First-principles data

We ran GGA-PBEsol on CdZn3O4 (P-43m) (remark: doubtful: the gap is so narrow that the bands may be inverted) and found that its CBM effective mass is 0.05 mₑ.
We ran rev-vdW-DF2 on GeSb2SeTe3 (Cm) (-3% biaxial strain in the (010) plane, other dimensions held) and found that its mean NN distance is 2.872 angstrom, its distance from tellurium to the closest atom in its first coordination shell is 2.810 angstrom and its longest Te bond length in the first coordination shell is 3.187 angstrom.
When TaGe (P63/mmc) is calculated with GGA-PBE (remark: without LO-TO splitting), the top zone-centre optical mode is 274 1/cm.
When Ga6AlP3As4 (R3m) (uniaxial strain ∥ [11-20]: +1.5%) is calculated with r²SCAN, the directionally averaged hole effective mass (harmonic mean) is 0.201 mₑ.
We ran B3LYP on Cr3Si-type V3As (under biaxial strain of +1.5% in the (110) plane) and found that its calculated E_g is 0.00 eV. Experimentally, unstrained V3As (A15, Pm-3n) has a band gap of 0 eV (a metal, no gap).
We ran GGA-PBEsol on WSe3 (P4/nmm) (remark: doubtful) and found that its density of states N(E) averaged over approximately E_F ± 0.2 eV is 0.243 states/eV per atom.
When ordered CdS0.4Se0.4Te0.2 (R3m) is calculated with PET-OMat-S (machine-learned potential), the C44 is 13.57 GPa.
We ran HSE06@PBE on Pb2AlTaO6 (P4/mmm) (under biaxial strain of +0.5% in the (001) plane) and found that its calculated E_g is 2.96 eV.
When BaPbAl4Te8 (P422) (+1.5% biaxial strain in the (001) plane) is calculated with GGA-PBE, the lattice strain perpendicular to the (001) planes is -0.658 %.
We ran r²SCAN on an isolated sheet of boron monophosphide and found that its mean NN distance is 1.848 angstrom, its separation of the outermost nuclei along the surface normal is 0.000 angstrom, its a-axis length is 3.200 angstrom and its average distance from the P site to its 3 nearest neighbors is 1.848 angstrom.
When NbMo3N4 (C2/m) (under biaxial strain of +1% in the (010) plane) is calculated with GGA-PBE, the calculated E_g is 0.00 eV.
When Gd3ZnGaS7 (P63) is calculated with PBE+U, the a-axis length is 9.836 angstrom and the lattice constant c is 6.260 angstrom.
When CsSnI2Br perovskite (P4/mmm) (uniaxial strain ∥ [100]: +2%) is calculated with GGA-PBEsol (remark: doubtful), the strain energy is 2.209 meV atom⁻¹.
When VRuO4 (Cmmm) (ε = +2.4% along [001], all other strain components zero) is calculated with vdW-DF-cx, the total DOS at the Fermi energy is 0.695 states/eV per atom, the strain energy is 6.741 meV atom⁻¹ and the applied uniaxial stress (σ > 0 for tension) is 8.184 GPa.
We ran HSE03 on ordered BaZr0.5Ti0.5O3 (P4mm) (uniaxial strain ∥ [100]: -2%) and found that its calculated E_g (direct) is 3.851 eV.
We ran PET-OMat-S (machine-learned potential) on NiAuSn6Bi2 (P2) and found that its frequency of the lowest Γ-point optical mode (negative values denote imaginary frequencies) is 36.83 1/cm.
When an isolated sheet of tungsten(IV) selenide is calculated with GGA-PBE, the electron affinity is 3.52 eV.
When LuCu6Al6 (Immm) (under biaxial strain of +0.8% in the (001) plane) is calculated with GGA-PBE, the density of states N(E) averaged over approximately E_F ± 0.4 eV is 0.279 states/eV per atom, the strain energy is 1.232 meV atom⁻¹ and the average in-plane normal stress (+ tensile, − compressive) is 1.855 GPa.
We ran r²SCAN on ordered ZrTa1.5Nb0.5N3 (P-6m2) and found that its formation energy is -1.45 eV/atom.
When an isolated sheet of MoReTe4 is calculated with GGA-PBEsol, the WF is 4.39 eV.
We ran GGA-PBE on NbWS4 (P-6m2) (uniaxial strain ∥ [11-20]: +2%) and found that its calculated E_g is 0.00 eV.
When BaAlS2F (P4/mmm) is calculated with GGA-PBEsol, the bulk elastic modulus is 82 GPa.
When TiTaC2 (P4/mmm) is calculated with GGA-PBE, the Debye temperature Θ_D from the average sound velocity is 703.3 K.
When ordered GeS0.125Se0.875 (Cm) is calculated with rev-vdW-DF2, the average volume per atom is 23.2 Å³/atom.
We ran SevenNet-0 (machine-learned potential) on Au3Cu5Sb8 (P-3m1) and found that its average volume per atom is 21.3 Å³/atom.
When a sheet of Mo3S5Te (+2% biaxial strain in its plane) is calculated with GGA-PBEsol, the mean NN distance is 2.438 angstrom, the separation of the outermost nuclei along the surface normal is 3.449 angstrom, the distance from tellurium to the closest atom in its first coordination shell is 2.708 angstrom and the longest Te bond length in the first coordination shell is 2.708 angstrom.
We ran DFT-LDA on Pb5ZnS4Se2 (Amm2) and found that its average volume per atom is 24.5 Å³/atom.
When Ti3Mn3Sn2 (P-6m2) is calculated with SevenNet-l3i5 (machine-learned potential) (remark: without LO-TO splitting), the top zone-centre optical mode is 241 1/cm.
We ran GGA-PBE on ordered Hf0.25Ti0.75N (Pm-3m) (constrained to the HfCr3N4 lattice) and found that its density of states N(E) averaged over approximately E_F ± 0.2 eV is 0.413 states/eV per atom.
We ran GGA-PBEsol on palladium monoxide (P42/mmc) (constrained to the NiO lattice) and found that its mean NN distance is 1.864 angstrom and its average distance from the Pd site to its 4 nearest neighbors is 1.864 angstrom.
We ran SevenNet-l3i5 (machine-learned potential) on inverse perovskite Lu3InN (remark: without LO-TO splitting) and found that its top zone-centre optical mode is 322 1/cm.
When θ-aluminium oxide is calculated with GGA-PBEsol, the modulus of rigidity (Hill average) is 101.9 GPa, the aggregate Young's modulus Y (VRH) is 259.8 GPa, the Poisson's ratio ν_H in the Hill approximation is 0.275, the polycrystalline P-wave velocity is 9.580 km/s and the polycrystalline transverse sound velocity is 5.334 km/s. In the lab, Al2O3 (R-3c) shows a longitudinal speed of sound of 10.8 km/s (ceramic, 298 K, density 3.90 g/cm3). In the lab, Al2O3 (corundum, R-3c) shows a Young's modulus of 380 GPa (synthetic). In the lab, Al2O3 (phase not stated) shows a Poisson's ratio of 0.26 (293 K). In the lab, Al2O3 (α (corundum), R-3c) shows a shear modulus of 162 GPa (ceramic, 99.9% pure). In the lab, Al2O3 (α-Al2O3, R-3c) shows a transverse speed of sound of 6.402 km/s (298 K, Hill average of single-crystal constants, ultrasonic pulse).